## low-cristobalite SiO2 (101) facet terminated by single silanols at 4.9/nm², surface O atom (bonded to H, and to Ge of the adsorbate; accepting an H bond from O, donating an H bond to O; 0.6 Å above the adsorbate-free surface's top heavy atom) beside reacted GeH2 (turned into GeH3O (with OH from the slab, on Si)), coverage 0.61 per nm²
r²SCAN ΔSCF on r²SCAN+rVV10 geometries results
remark: its lab check passed, but had no case like this; other products may be lower
E_B(O 1s) (adsorbate-free surface E_vac = 0, calibrated to one experimental line): 537.57 eV
binding energy offset of the oxygen 1s photoemission peak from the substrate's own peak: -0.40 eV
O 1s XPS shift due to initial-state effects, measured from the substrate's own peak: -0.19 eV
final-state contribution to the O 1s core-level shift relative to the substrate peak: -0.21 eV